{"formula": "rhombohedral Ga2CoFe4", "sg": "R-3m", "xc": "DFT (r2SCAN)", "ρ_calc [g/cm^3]": 8.26, "energy above the convex hull of competing phases [meV atom⁻¹]": 64, "crystal binding energy relative to isolated atoms [eV/atom]": 4.25, "electronic density of states at the Fermi level N(E_F) [per eV per atom]": 0.61}
{"formula": "tetragonal PbNb7Zr2", "sg": "P4/mmm", "xc": "DFT (r2SCAN)", "volume [Å^3/atom]": 19.6}
{"formula": "Cu3GeTaNb2O11", "sg": "C2/c", "xc": "DFT (r2SCAN)", "E_f [eV/atom]": -2.12}
{"formula": "ScMn3Co8Si4", "sg": "Pm-3m", "xc": "DFT (r2SCAN)", "E_f [eV/atom]": -0.49}
{"formula": "2H-GaS", "xc": "a photodiode's simulation (drift-diffusion, with HSE06's gap and AMSET on r2SCAN's bands)", "efficiency-bandwidth product [GHz]": 0.00, "QE (λ = 530 nm) [%]": 0.00}
{"formula": "Ti4Se3S", "sg": "P-6m2", "xc": "DFT (r2SCAN)", "E_f [eV/atom]": -1.32}
{"formula": "tetragonal Ga3CuAs2Te2", "sg": "P-4m2", "xc": "r2SCAN+rVV10", "G [GPa]": 36, "elastic modulus [GPa]": 91}
{"formula": "monoclinic Sn2MgO5", "sg": "Cc", "xc": "HSE06, with r2SCAN's spin-orbit correction", "calculated photodiode E_g [eV]": 3.80}
{"formula": "rhombohedral Mg2Nd3Sb3O14", "sg": "R-3m", "xc": "hybrid DFT (HSE06)", "remark": "4f levels left out", "calculated smallest direct gap [eV]": 4.72}
{"formula": "cubic Ru4Zr3Er", "sg": "Im-3m", "xc": "r2SCAN+U", "G [GPa]": 92, "elastic modulus [GPa]": 234}
{"formula": "monoclinic TlSbSe2", "sg": "P2_1/m", "xc": "hybrid DFT (HSE06)", "calculated VBM–CBM gap [eV]": 0.99, "measured": "TlSbSe2 (monoclinic, P21): band gap 0.82 eV (single crystal)"}
{"formula": "La3Ti2Ge4N11", "sg": "Pba2", "xc": "DFT (r2SCAN)", "volume [Å^3/atom]": 14.6}
{"formula": "cubic Co2MnNb", "sg": "Fm-3m", "xc": "DFT-PBEsol", "electron-phonon resistivity at 300 K along the direction of highest conductivity [μΩ·cm]": 15.73, "average phonon-limited current spin polarization [%]": -28, "magnitude of the mean phonon-limited current spin polarization [%]": 28, "maximum spin polarization of the phonon-limited current over all directions [%]": 28}
{"formula": "Mg4Si6O6N6Te", "sg": "P-43m", "case": "(210) surface", "xc": "DFT (r2SCAN)", "remark": "may be polar", "E_surf [J/m^2]": 1.90}
{"formula": "Li2SrSiTe4", "sg": "Pnma", "xc": "r2SCAN+rVV10", "E_f [eV/atom]": -0.93}
{"formula": "cubic BiRbCs2Te3", "sg": "P2_13", "xc": "r2SCAN+rVV10", "ρ_calc [g/cm^3]": 4.75, "energy above the convex hull of competing phases [meV atom⁻¹]": 19, "crystal binding energy relative to isolated atoms [eV/atom]": 2.73}